When MgAg₄Au₅ [P4/mmm, #123] is calculated with r²SCAN, the electric field gradient (EFG) Vzz at magnesium nuclei is 0.14 ×10²¹ V/m², the EFG asymmetry (Mg) is 0.00, the magnitude of CQ(Mg) is 0.690 MHz and the highest pure quadrupole resonance frequency of magnesium is 0.207 MHz. When Mg₃Rh₂IrIn₃ [P6̄2m, #189] is calculated with r²SCAN, the electric field gradient (EFG) Vzz at magnesium nuclei is -1.55 ×10²¹ V/m², the EFG asymmetry (Mg) is 0.06, the magnitude of CQ(Mg) is 7.48 MHz, the highest pure quadrupole resonance frequency of magnesium is 2.24 MHz, the electric field gradient (EFG) Vzz at indium nuclei is 7.06 ×10²¹ V/m² and the EFG asymmetry (In) is 0.90. When Mg₂PtZn₆ [C2/m, #12] is calculated with r²SCAN, the electric field gradient (EFG) Vzz at magnesium nuclei is 1.39 ×10²¹ V/m², the EFG asymmetry (Mg) is 0.12, the magnitude of CQ(Mg) is 6.68 MHz and the highest pure quadrupole resonance frequency of magnesium is 2.00 MHz. When Cs₃NaCa₂F₉ [P3̄m1, #164] is calculated with r²SCAN, the electric field gradient (EFG) Vzz at sodium nuclei is -0.08 ×10²¹ V/m², the EFG asymmetry (Na) is 0.00, the magnitude of CQ(Na) is 0.195 MHz, the highest pure quadrupole resonance frequency of sodium is 0.097 MHz, the electric field gradient (EFG) Vzz at calcium nuclei is -0.22 ×10²¹ V/m² and the EFG asymmetry (Ca) is 0.00. We ran r²SCAN on Mn₂Pt₉Ag [P4/mmm, #123] and found that its electric field gradient (EFG) Vzz at manganese nuclei is -0.34 ×10²¹ V/m², its EFG asymmetry (Mn) is 0.00, its magnitude of CQ(Mn) is 2.72 MHz, its highest pure quadrupole resonance frequency of manganese is 0.816 MHz, its electric field gradient (EFG) Vzz at silver nuclei is 1.18 ×10²¹ V/m² and its EFG asymmetry (Ag) is 0.00. We ran r²SCAN on TaMo4Si3 [I4/mcm] and found that its electric field gradient (EFG) Vzz at tantalum nuclei is 10.0 ×10²¹ V/m², its EFG asymmetry (Ta) is 0.00, its magnitude of CQ(Ta) is 766 MHz, its highest pure quadrupole resonance frequency of tantalum is 164 MHz, its electric field gradient (EFG) Vzz at molybdenum nuclei is 5.15 ×10²¹ V/m² and its EFG asymmetry (Mo) is 0.31. We ran r²SCAN+rVV10 on Tl₃Sc₃HfTe₈ [R3̄m, #166] and found that its electric field gradient (EFG) Vzz at thallium nuclei is -5.55 ×10²¹ V/m², its EFG asymmetry (Tl) is 0.00, its electric field gradient (EFG) Vzz at scandium nuclei is -0.72 ×10²¹ V/m², its EFG asymmetry (Sc) is 0.55, its magnitude of CQ(Sc) is 3.85 MHz and its highest pure quadrupole resonance frequency of scandium is 0.799 MHz. We ran r²SCAN on Mn4GeC2As [P-6m2] and found that its electric field gradient (EFG) Vzz at germanium nuclei is -12.9 ×10²¹ V/m², its EFG asymmetry (Ge) is 0.00, its magnitude of CQ(Ge) is 61.0 MHz, its highest pure quadrupole resonance frequency of germanium is 10.2 MHz, its electric field gradient (EFG) Vzz at carbon nuclei is 0.49 ×10²¹ V/m² and its EFG asymmetry (C) is 0.00.